DFT results

Zr$_2$Zn$_3$ [P4/mbm, no. 127], V$_\text{Zr}^{0}$ defect, 30-atom simulation cell, Zr-rich chemical potentials
functional: PBEsol
ΔE$_f$: 3.43 eV